First-principles data

When tetragonal scheelite BiVO4 in I41/a is calculated with AM05 (remark: doubtful: it includes the strain energy of another functional's geometry), the energy of formation is -2.0 eV/atom. When SrZrBi2 in R-3m is calculated with PET-OMat-S (machine-learned potential), the volume is 32 Å³/atom. When a (001) slab of B20-type MnGe (9.4 Å slab) is calculated with PBEsol, the work function is 4.4 eV. When the (100) surface of SrBiO2I in Cmcm (5.9 Å film) is calculated with HSEsol, the calculated band gap is 3.6 eV.